First-principles data

| compound | symmetry | functional | long-wavelength refractive index | electronic part of the relative permittivity (εel) | index of refraction n for 589 nm light | birefringence Δn at long wavelengths | optical anisotropy Δn (589 nm) | direct absorption onset at α = 1 μm⁻¹ [eV] |
|---|---|---|---|---|---|---|---|---|
| CuCrHfS4 | #10 | r2SCAN shifted to the HSE06 gap | 3.33 | 11.1 | 3.81 | 0.459 | 1.188 | 1.12 |
| AuIn5Te8 | #111 | r2SCAN+rVV10 shifted to the HSE06 gap | 3.16 | 10.0 | 3.61 | 0.066 | 0.564 | 1.02 |